DFT results

Calculations on the scandium magnesium zirconium carbide ScMgZr2C [No. 123] with r2SCAN meta-GGA yield a quadrupole coupling size (Mg) of 0.212 MHz, a highest NQR line (Mg) of 0.064 MHz, a field gradient Vzz (Zr) of -22.6 ×10²¹ V/m², a field gradient's asymmetry (Zr) of 0.15, a quadrupole coupling size (Zr) of 96.3 MHz and a highest NQR line (Zr) of 28.8 MHz.
Calculations on intermetallic Ba2Mg3GaSn4 [No. 115] with r2SCAN meta-GGA yield a quadrupole coupling size (Ga) of 12.7 MHz and a highest NQR line (Ga) of 6.36 MHz.
Calculations on the potassium calcium magnesium arsenide K2CaMgAs2 [No. 115] with r²SCAN+rVV10 yield a quadrupole coupling size (Ca) of 1.17 MHz, a highest NQR line (Ca) of 0.251 MHz, a field gradient Vzz (Mg) of 0.90 ×10²¹ V/m², a field gradient's asymmetry (Mg) of 0.00, a quadrupole coupling size (Mg) of 4.32 MHz and a highest NQR line (Mg) of 1.30 MHz.
With r2SCAN meta-GGA, we obtain for intermetallic SrMg2ZnGa [No. 107] a quadrupole coupling size (Mg) of 1.78 MHz, a highest NQR line (Mg) of 0.507 MHz, a field gradient Vzz (Zn) of -2.27 ×10²¹ V/m², a field gradient's asymmetry (Zn) of 0.00, a quadrupole coupling size (Zn) of 6.70 MHz and a highest NQR line (Zn) of 2.01 MHz.
Calculations on C26H20B2Br2N4O4 [P-1] with r²SCAN+rVV10 yield a quadrupole coupling size (Br) of 530 MHz and a highest NQR line (Br) of 265 MHz.
Calculations on the calcium scandium niobium oxide Ca2ScNbO6 [No. 12] with r2SCAN meta-GGA yield a quadrupole coupling size (Sc) of 6.91 MHz, a highest NQR line (Sc) of 1.44 MHz, a field gradient Vzz (Nb) of -2.09 ×10²¹ V/m², a field gradient's asymmetry (Nb) of 0.59, a quadrupole coupling size (Nb) of 16.1 MHz and a highest NQR line (Nb) of 2.61 MHz.
With r2SCAN meta-GGA, we obtain for intermetallic TiPd4Zn2In [No. 123] a quadrupole coupling size (Pd) of 87.9 MHz, a highest NQR line (Pd) of 26.4 MHz, a field gradient Vzz (In) of 1.85 ×10²¹ V/m², a field gradient's asymmetry (In) of 0.00, a quadrupole coupling size (In) of 34.6 MHz and a highest NQR line (In) of 5.76 MHz.
With r²SCAN+U+rVV10, we obtain for CoCl2·6H2O [C2/m] a quadrupole coupling size (Cl) of 10.2 MHz and a highest NQR line (Cl) of 5.12 MHz.